Calculated properties

r²SCAN predicts that an O atom (neighbours Zn at 1.89 Å (which has 3 O), In at 2.10 Å (4 O), In at 2.13 Å (5 O); 2.67 Å from the defect) at an O vacancy holding two H (charge +1; as H2; the missing O was bonded to 2 In, 1 Ga and 1 Zn; nearest metals Zn at 2.2 Å, Ga at 2.3 Å, In at 2.6 Å, In at 2.6 Å and Ga at 3.2 Å) in reduced-density amorphous InGaZnO4 (ρ = 4.75 g cm⁻³) (remark: not checked against measurements; a learned potential made the glass; this form is never the stable one in HSE06) has an isotropic ¹⁷O hyperfine coupling of -63.4 MHz, a principal ¹⁷O hyperfine value (smallest in size) of -51.8 MHz, a principal ¹⁷O hyperfine value (middle in size) of -52.2 MHz and a principal ¹⁷O hyperfine value (largest in size) of -86.3 MHz.